Y3Co2Pd [P4/mmm]
functional: r²SCAN
product of resistivity and electron mean free path along the least favourable axis: 20.4 ×10⁻¹⁶ Ω m²
transport spin polarization: 65 %